{"compound": "HfO2", "space_group": "Pca21", "system": "Ti on Hf's site, charge +1, spin 1/2, about C1 symmetry, nucleus: O with 2 Hf at 2.13 to 2.26 Å, 1 Ti at 2.14 Å and 1 O at 2.29 Å, with the most spin", "method": "HSE06", "remark": "a lower, rearranged state exists; the electron may be partly the host's own", "principal ¹⁷O hyperfine value (smallest in size) [MHz]": 33.3, "principal ¹⁷O hyperfine value (middle in size) [MHz]": 35.6, "principal ¹⁷O hyperfine value (largest in size) [MHz]": -245, "core-polarization part of the isotropic ¹⁷O hyperfine coupling [MHz]": 80.7}
{"compound": "ZnGaInO4", "space_group": "P2/m", "system": "silicon–vacancy defect pair (Si_{Ga}–Vac_{Ga}), no cation disorder, net spin moment per supercell 1 μB in charge state +1 and 0 μB in charge state 0", "method": "HSE06", "remark": "one charge is never the lowest (negative U); the carrier changes its orbital on the way; such barriers missed their lab check, and real ones can be far lower", "classical capture barrier from the configuration-coordinate curves (electron capture at charge +1) [eV]": 0.00, "Marcus capture barrier (electron capture at charge +1) [eV]": 0.00, "Marcus capture barrier (hole capture at charge 0) [eV]": 0.00}
{"compound": "amorphous oxide of In and Ga in the atomic ratio 2:1", "system": "O atom (neighbours Ga at 1.97 Å (which has 4 O), Ga at 2.10 Å (5 O), In at 2.12 Å (6 O), In at 2.23 Å (7 O); 1.89 Å from the defect) at an O vacancy (charge +2; the missing O was bonded to 2 In and 1 Ga; nearest metals Ga at 2.0 Å, In at 2.3 Å, In at 2.5 Å, Ga at 2.7 Å and In at 3.0 Å), spectral broadening 1 eV, measured ZnO peak used as the energy calibration standard", "method": "r²SCAN with half a core hole", "remark": "not checked against measurements; a learned potential made the glass", "peak cross-section of the O K-edge absorption (1st of 2 peaks) [Mb]": 1.26, "peak cross-section of the O K-edge absorption (2nd of 2 peaks) [Mb]": 0.86}
{"compound": "hydrogen interstitial defect in a-In-Y-O, In/Y = 5/1", "method": "HSE06 (relaxed in HSE06)", "remark": "a learned potential made the glass; probably too shallow; leaves out levels buried in the valence band", "standard deviation over sites of the filled Kohn-Sham level of H (charge -1) [eV]": 0.15}